{"compound": "ErNi3Al9", "space_group": "R32, no. 155", "method": "r2SCAN meta-GGA", "remark": "4f moments left out", "magnetic moment [μB per atom]": 0.00}
{"compound": "SrSnO2", "space_group": "Pmmn", "method": "rev-vdW-DF2", "magnetic moment [μB per atom]": 0.00}
{"compound": "Zr2Ta3Ge4", "space_group": "P21/c, no. 14", "method": "r2SCAN+rVV10", "magnetic moment [μB per atom]": 0.00}
{"compound": "NaPrSe2", "space_group": "R-3m, no. 166", "method": "r2SCAN+rVV10", "remark": "4f moments left out", "magnetic moment [μB per atom]": 0.00}
{"compound": "CdI2-type SiS2", "space_group": "P-3m1, no. 164", "method": "rev-vdW-DF2", "magnetic moment [μB per atom]": 0.00}
{"compound": "KLaTe2", "space_group": "R-3m, no. 166", "method": "r2SCAN meta-GGA", "magnetic moment [μB per atom]": 0.00}
{"compound": "Mn3O2(BO3)", "space_group": "Pbam, no. 55", "method": "r2SCAN+U", "magnetic moment [μB per atom]": 0.00}
{"compound": "Cr47MnC48", "space_group": "P-62m, no. 189", "method": "r2SCAN meta-GGA", "magnetic moment [μB per atom]": 0.00}
{"compound": "CsPd4Bi12", "space_group": "Im-3, no. 204", "method": "r2SCAN+rVV10", "magnetic moment [μB per atom]": 0.00}
{"compound": "Mg24Ni7MnO32", "space_group": "Pm-3m, no. 221", "method": "r2SCAN+U", "magnetic moment [μB per atom]": 0.05}
{"compound": "PbSc2Se4", "space_group": "Pnma, no. 62", "method": "r2SCAN+rVV10", "magnetic moment [μB per atom]": 0.00}
{"compound": "CaCoO3", "space_group": "C2/m, no. 12", "method": "r2SCAN meta-GGA", "magnetic moment [μB per atom]": 0.20}
{"compound": "La3RuGe3", "space_group": "Cmcm", "method": "r2SCAN meta-GGA", "remark": "the magnetic order is undecided", "magnetic moment [μB per atom]": 0.06}
{"compound": "Cu15AuAl16Se24S8", "space_group": "P1, no. 1", "method": "B3LYP", "magnetic moment [μB per atom]": 0.00}
{"compound": "Sc2InS", "space_group": "R-3m", "method": "r2SCAN+rVV10", "magnetic moment [μB per atom]": 0.00}
{"compound": "Ge3Se4", "space_group": "P212121, no. 19", "method": "r2SCAN+rVV10", "magnetic moment [μB per atom]": 0.00}
{"compound": "Cs2HgNiCl6", "space_group": "I4/mmm, no. 139", "method": "r2SCAN+rVV10", "magnetic moment [μB per atom]": 0.00}
{"compound": "Bi16Sc15NbO48", "space_group": "P1, no. 1", "method": "r2SCAN meta-GGA", "magnetic moment [μB per atom]": 0.00}
{"compound": "Sc2OsSn", "space_group": "Fm-3m, no. 225", "method": "r2SCAN+rVV10", "magnetic moment [μB per atom]": 0.00}
{"compound": "BaHo2O4", "space_group": "Pnma, no. 62", "method": "r2SCAN meta-GGA", "remark": "4f moments left out", "magnetic moment [μB per atom]": 0.00}
{"compound": "ThNF", "space_group": "R-3m, no. 166", "method": "r2SCAN meta-GGA", "magnetic moment [μB per atom]": 0.00}
{"compound": "HfAu2", "space_group": "Immm, no. 71", "method": "r2SCAN meta-GGA", "remark": "the magnetic order is undecided", "magnetic moment [μB per atom]": 0.06}
{"compound": "NbNiB", "space_group": "Cmcm, no. 63", "method": "r2SCAN meta-GGA", "magnetic moment [μB per atom]": 0.00}
{"compound": "Sc3WO7", "space_group": "C2221, no. 20", "method": "r2SCAN meta-GGA", "magnetic moment [μB per atom]": 0.00}